bare WC(0001), ending in W, bis(ethylcyclopentadienyl)ruthenium adsorbed on a full inhibitor layer of aniline (bound by aniline → C6H6N* + ½ H2; 3.4 per nm²), 0.88 nm² cell | transition-state theory on r2SCAN+rVV10 (remark: not checked against measurements; crowded by its periodic images; with estimated vibrations) | Arrhenius activation energy of molecular desorption (250 °C) 0.98 eV | log10 of the prefactor of molecular desorption in s⁻¹ (250 °C) 18.2 | log10 of the rate constant of molecular desorption in s⁻¹ (150 °C) 6.6 | log10 of the rate constant of molecular desorption in s⁻¹ (250 °C) 8.8 | log10 of the rate constant of molecular desorption in s⁻¹ (350 °C) 10.3
amorphous HfSiO4 network, reaction Hf-O + H2O → Hf-OH + H-O of one molecule with one Hf-O bond, at one 1.98 Å bond picked as typical, with the attacked Hf bonded to 6 O, and the leaving O to 1 Si and 1 Hf at an angle of 134° to the bond, at the transition state | r2SCAN+rVV10 (remark: a learned potential made the glass; other bonds change too; the attacked bond doesn't fully break) | imaginary wavenumber with the rest of the glass held still 214 cm-1 | distance from the attacked Hf to the leaving O 2.15 Å | distance from the attacked Hf to the molecule's O 2.15 Å | distance from the molecule's O to the transferred H 2.08 Å | distance from the leaving O to the transferred H 0.97 Å
the gas-phase dissociative ionization e⁻ + WCl5(NHMe) → WCl5⁺ + NHMe + 2 e⁻ | ωB97M-V//ωB97X-D3(BJ) (remark: not checked against measurements) | thermochemical threshold energy at 0 K 10.85 eV
gas-phase dissociation CH2C≡CH⁻ → CH2C⁻ + CH, parent molecule: propargyl radical | ωB97M-V//ωB97X-D3(BJ) (remark: not checked against measurements) | dissociation energy at 0 K 7.13 eV
a-SiO2 terminated by OH at an areal density of 4.1 nm⁻², band of the Si-O stretch of O bonded to two Si (mixed with the O-Si stretch of SiH3 bonded to O; umbrella of SiH3 bonded to O; one mode per cell) at the reacting site before the step O-H* + O-SiH3* → (O)2SiH2* + H2 (earlier: SiH3(NiPr2) binds at O-H and loses NiPr2 as HNiPr2), cell area 1.5 nm² | DFT-PBEsol (remark: not checked against measurements; one small patch, and a learned potential made the glass) | infrared intensity (per cell, field normal to the surface) 73 km/mol
pristine m-HfO2(001), ordered monolayer of the alcohol C4H10O (R-OH → RO* + H*, R = butyl, H* on a surface anion), packing density 2.53 molecules/nm², 2 per supercell | BEEF-vdW on rev-vdW-DF2 geometries (remark: not checked against measurements) | reaction energy per molecule (from the uncoated surface and the gas, negative if favourable) -1.91 eV
an extra Ru atom in fluorosilicate glass (SiOF) with 7% F, charge 0, mean over cells' lowest sites | PBEsol on r2SCAN geometries (remark: not checked against measurements; the glass is a bond-switching model) | solution energy (against bulk Ru) 5.77 eV | solution energy (against a free Ru atom) -2.00 eV
rhodium silicide (RhSi) (P2_13), exchange of a host Si atom with a neighboring Si vacancy, jump vector (0.18, 0.32, 0.5) in fractional coordinates, jump length 2.9 Å | RPBE (remark: not checked against measurements) | energy barrier 0.67 eV
wurtzite-type Al0.75Sc0.25N containing Ge at 6.25% of cation sites and charge-balancing cation vacancies at 2.08% of cation sites, cell and ions relaxed to zero stress, single Al32Sc12Ge3N48 SQS cell | r2SCAN+rVV10 (remark: this method missed its lab check) | optical permittivity perpendicular to c 4.87 | optical permittivity along c 5.08
Σ79 (11 1 6)[11-2] symmetric tilt grain boundary in bcc Ta | RPBE (remark: not checked against measurements) | work of separation 3.36 J/m²
dissociative electron capture by gaseous WOS2 to give WOS⁻ and atomic sulfur | r2SCAN-D4//ωB97X-D3(BJ) (remark: not checked against measurements) | thermochemical threshold energy at 0 K 2.61 eV
clean (0001) surface of ruthenium, reaction [C4H10O3P]* + HfI4 → I* + [C4H10O3P]HfI3* at a full inhibitor layer of butylphosphonic acid (bound by BuPO3H2 → PC4H10O3* + ½ H2; 5.7 per nm²), less one molecule per cell,, supercell area 1.57 nm², p_gas = 10 Pa | transition-state theory on rev-vdW-DF2//r2SCAN+rVV10 (remark: not checked against measurements; a chelated product may be lower; from a constrained structure, not a true saddle; includes a rearrangement of the surface; the reference layer relaxed to a lower form; the top may be a constrained point on the way into the layer; with estimated vibrations) | log10 of the reverse rate constant in s⁻¹ (250 °C) -11.0
Zr-alloyed SrTiO3 perovskite with 1 Zr on the Ti sublattice per 4 formula units, P1 film in (110) orientation, strained 0% along both in-plane directions, a ≤ b in the pseudocubic basis | DFT-PBEsol (remark: not checked against measurements; for one orientation of the dopants) | lattice constant a 3.940 Å | lattice constant b 3.947 Å | lattice constant c 3.947 Å | volume per formula unit 61.39 Å³ | mean bond angle at the anions that join octahedra 165.2 degrees | largest deviation of a cell angle from 90° 0.1 degrees
low-density non-crystalline InGaZnO4 (mass density 4.75 g/cm³), Zn atom (neighbours O at 1.90, 1.91, 1.97 and 1.98 Å; nearest metal Zn at 2.91 Å), pristine, quenched model 4 | DFT-r2SCAN (remark: not checked against measurements; a learned potential made the glass) | initial-state Zn 1s binding-energy shift (relative to its element's mean in the defect-free film) -0.61 eV
interstitial H in amorphous In-Ga oxide (In:Ga = 2:1), charge -1, as a hydroxyl whose O is bonded to In at 2.18 Å, In at 2.23 Å, In at 2.32 Å, with the next O 1.84 Å from H | DFT-r2SCAN (remark: a learned potential made the glass; this method's wavenumbers just missed their lab check) | harmonic O-H stretch wavenumber 3420 cm-1 | O-H bond length 0.980 Å | Bader charge of H 0.60 e
hydrogen interstitial (H_i) in amorphous Ga-Zn oxide with Ga:Zn = 5:1, independent structural model 7 with 174 atoms | DFT-r2SCAN (remark: a learned potential made the glass; not checked against measurements) | mean energy over all O sites, relative to the most stable form found (charge +1) 0.66 eV | standard deviation of the energy over all O sites (charge +1) 0.37 eV